Compound  System  Method  Remark  Result
Al(CH3CH(CH2)CH3)(acac) adsorbed on Al-terminated NiAl(100)  acac: acetylacetonate  RPBE//rev-vdW-DF2  the same calculation in rev-vdW-DF2 missed its lab check  energy of formation from Al(s), CH₄(g), H₂O(g) and H₂(g) 6.44 eV
an S vacancy with added H near the interface of amorphous SiO2 on monolayer MoS2  1.5 Å into the monolayer MoS2 from interface 1  HSE06+D3(BJ)  one site in one model; this method missed its lab check  A_iso(95Mo) of the atom with the highest spin population, q = -2 60.4 MHz
reaction Ru(chd)(CO)3* → Ru(chd)(CO)2* + CO* on Ru(10-11)  chd: 1,3-cyclohexadiene  rev-vdW-DF2  this method missed its lab check; no saddle, as the path falls straight to the products  forward barrier on the proposed reaction coordinate, measured from the adsorbed reactant 0.17 eV; highest energy on the proposed pathway, relative to the vapor-phase reactant -4.31 eV
vitreous SrTiO₃  reaction Sr-O + NH3 → Sr-NH2 + H-O of one molecule with one Sr-O bond, at one 2.79 Å bond picked as typical, with the attacked Sr bonded to 8 O, and the leaving O to 3 Ti and 2 Sr at angles of 75°, 83°, 88° and 161° to the bond  r2SCAN+rVV10  this method missed its lab check on reaction energies; a learned potential made the glass; other bonds change too; the search is unsure in glasses with a metal; the attacked bond doesn't fully break  overall reaction energy from the free gas molecule and guest-free glass to the product (negative if downhill) 1.22 eV